Simulation summary

Compound	Symmetry	Theory	ΔE_f [eV/atom]
BeZn2S2Se	I-4m2	SOGGA	-0.76
rhombohedral Cd₅SSe₂Te₂	No. 160	PBEsol	-0.39
CaGeF6	R-3	PBEsol	-3.08
rhombohedral RbYIn₂I₆	No. 146	PBEsol	-1.20